First-principles data

wurtzite aluminium nitride, C_N–Li_Al pair, charge -2, spin 1/2, about C3v symmetry, nucleus: Al with 4 N at 1.83 to 1.91 Å, 4.88 Å from the atom with the most spin, mean of 3 alike; PBEsol on HSE06 geometries (remark: the isotropic part lacks core polarization); ²⁷Al Fermi contact coupling A_iso 3.65 MHz; b(²⁷Al) = (A∥ − A_iso)/2 0.57 MHz